Computed values

Within PBE, the S_N defect in wurtzite AlN (P63mc) (1 in every 24 substituted) is found to have a unit-cell parameter a of 3.158 Å, a unit-cell parameter c of 5.092 Å, a mean dopant–neighbour distance over the 4 closest atoms of 2.254 Å and a ΔV/V (per-atom volumes) of 3.296 %.
Within PBEsol, the Sr_Lu defect in yttrium lutetium oxide YLuO3 (P-3m1) (1 in every 6 substituted) is found to have a unit-cell parameter a of 3.621 Å, a unit-cell parameter c of 11.52 Å, a mean dopant–neighbour distance over the 7 closest atoms of 2.514 Å and a ΔV/V (per-atom volumes) of 2.958 %.
Within PBE, AlB2P3 (Cmc21) is found to have a unit-cell parameter a of 10.33 Å, a lattice constant b of 5.952 Å and a unit-cell parameter c of 5.615 Å.
The Bi_Si defect (site 1 of 2) in ordered Ge0.25Si0.75O2 (Immm) (1 in every 9 substituted) was studied in PBEsol, where its unit-cell parameter a equals 5.601 Å, its lattice constant b equals 6.176 Å, its unit-cell parameter c equals 6.100 Å, its mean dopant–neighbour distance over the 6 closest atoms equals 2.100 Å and its ΔV/V (per-atom volumes) equals 7.280 %.